Computed values

crystal	symmetry	case	theory	remark	electron affinity [eV]
BeCdSe₂(110) surface	Pmc2₁, no. 26	d_slab = 13.5 Å	PBEsol+D3(BJ)	-	3.9
GaSF	-	Sn_{Ga} in a sheet, 1-in-12 replacement	r²SCAN	doubtful	5.8
W2Se3Te	Pm	sheet, 1 layer	LDA	doubtful	5.4
SrHOI	Pnma	(010) surface, 10.5 Å film	HSE12+SOC	-	1.4
RaS₂(010) surface	C2/c, no. 15	d_slab = 4.8 Å	HSE12s	-	2.8
PtPS	P213	(001) surface, 11.6 Å film	sX-LDA	doubtful: this k-mesh is coarse for a metal	5.5
Rb₂LiAs(010) surface	Cmcm, no. 63	d_slab = 8.2 Å	HSE	-	1.1
Sn₄GeS₅Se₅	-	sheet	N12	doubtful	5.4
IrAsTe(001) surface	P2₁3, no. 198	d_slab = 9.2 Å	HSE	-	4.5
CuSO4	P21/m	sheet, 1 layer	r²SCAN+D4	not the ground state	6.5
CsI₂Br(010) surface	Pnma, no. 62	d_slab = 13.1 Å	HISS+SOC	-	3.4
alpha-cristobalite GeO2	P41212	(001) surface, 7.2 Å film	HSE	-	5.2